Simulation summary

Formula, Space group, Case, Method, ρ_ph(300 K) in the ab plane [micro-ohm cm], Phonon-limited resistivity along the c axis at room temperature [micro-ohm cm], λ_e-ph, Conduction-electron mean free path at room temperature [nm]
Mo₂CGe, #194, at the lattice parameters of Ti₂CGe, DFT (PBEsol), 23.25, 40.11, 0.739, 3.496